Computed values

Rb4ZrTiP4 (I222, no. 23) by PET-OMat-S (machine-learned potential) => shear modulus (VRH average) 8.97 GPa, isotropic Young's modulus in the Voigt–Reuss–Hill (VRH) scheme 23.50 GPa, VRH Poisson's ratio 0.311, polycrystalline longitudinal elastic wave velocity vl 3.334 km s⁻¹, transverse wave speed cT in a polycrystalline solid 1.747 km s⁻¹, Debye temperature (elastic) 179.2 K